First-principles data

Calculations on YZrIr2Al in I-4m2 (+1.2% uniaxial strain along [001]) with GGA-PBEsol yield an average DOS within approximately ±0.2 eV of the Fermi level of 0.718 states/eV per atom, a strain energy Es of 1.338 meV per atom and a uniaxial stress (tension positive) of 1.708 GPa. Calculations on TiSnPtSe6 in P3m1 (+3.6% biaxial strain in the (0001) plane) with r2SCAN+rVV10 yield an average DOS within approximately ±0.2 eV of the Fermi level of 0.244 states/eV per atom, a strain energy Es of 25.77 meV per atom and an average in-plane normal stress (+ tensile, − compressive) of 4.769 GPa. With vdW-DF2, we obtain for Ru2SiP in P4/mmm an average DOS within approximately ±0.2 eV of the Fermi level of 0.525 states/eV per atom, a modulus of rigidity (Hill average) of 86.28 GPa, an isotropic Young's modulus in the Voigt–Reuss–Hill (VRH) scheme of 223.2 GPa, an elastic tensor component C11 of 331.0 GPa, an elastic tensor component C12 of 101.4 GPa and an elastic tensor component C13 of 112.5 GPa. Calculations on fluorite-type PtSn₂ with WC yield an average DOS within approximately ±0.2 eV of the Fermi level of 0.353 states/eV per atom and a mean magnitude of the group velocity on the Fermi surface of 8.778 10⁵ m/s.